First-principles data

Q: What does r2SCAN give for a (1 0 0) slab of NiP (Cmc21) (Ni termination above P)?
A: The work function Φ is 5.2 eV.

Q: What does r²SCAN+rVV10 give for a (0 0 1) slab of La6SbP2Te3 (C2/m) (La termination above Te)?
A: The work function Φ is 3.1 eV.

Task: estimate the r2SCAN result for a (10-11) slab of Zr6ON (R-3) (Zr termination above Zr, Zr and N).
Answer: work function Φ 3.2 eV

Task: estimate the r2SCAN result for the (110) surface of Ta4Fe4Si7 (I4/mmm) (ending in 2 Si over Ta).
Answer: work function Φ 5.0 eV

Task: estimate the r2SCAN result for a (1 1 1) slab of Ca2Ir5B4 (Fmmm) (Ir termination above Ca).
Answer: work function Φ 4.0 eV

Task: estimate the r2SCAN result for a (1 1 2) slab of Nb5Si3 (I4/mcm) (a half-occupied layer of Nb termination above Nb).
Answer: work function Φ 3.7 eV

Q: What does r2SCAN give for a (0 0 1) slab of Ca5Au3 (I4/mcm) (2 Ca termination above CaAu2)?
A: The work function Φ is 2.9 eV.

Q: What does r2SCAN give for the (001) surface of Mg2CrRh5B2 (P4/mbm) (ending in Mg2CrB2 over 5 Rh)?
A: The work function Φ is 3.3 eV.

Task: estimate the r2SCAN result for a (1 1 0) slab of L12 ZrRh3 (ZrRh termination above 2 Rh).
Answer: work function Φ 3.8 eV